Computed values

Task: estimate the PBEsol result for Co diffusion along the Σ13 (510)[001] symmetric tilt grain boundary in fcc Cu (remark: the same calculation in r2SCAN missed its lab check).
Answer: segregation energy from its most stable site in bulk Cu (negative if bound) 0.21 eV

Q: What does PBEsol give for Al diffusion along the coincidence interface of Cu(111) with bcc Ta(110) (CSL-type match of 14:10 surface cells, in-plane rotation 10.2°, Ta strain 3.1% and -2.7%) (remark: the same calculation in r2SCAN missed its lab check; an idealized interface)?
A: The segregation energy from its most stable site in bulk Cu (negative if bound) is -0.04 eV.

Q: What does r2SCAN give for interfacial diffusion of Sn along the N-terminated Cu(111)–TiN(111) coincidence boundary (periodic interface cell with 4:3 surface cells, 30° between the lattices, TiN strain -2.4% × -2.4%) (remark: this method missed its lab check; an idealized interface)?
A: The segregation energy from its most stable site in bulk Cu (negative if bound) is -0.05 eV.

Task: estimate the PBEsol result for interfacial diffusion of Zr at the Cu(111)/α-Al2O3(0001) coincidence interface with Al termination (periodic interface cell with 13:4 surface cells, 13.9° between the lattices, Al2O3 strain -4.2% × -4.2%) (remark: the same calculation in r2SCAN missed its lab check; an idealized interface; metastable, as the host can rebuild around the defect; the cell's two interfaces act on each other across the thin layer).
Answer: segregation energy from its most stable site in bulk Cu (negative if bound) -2.90 eV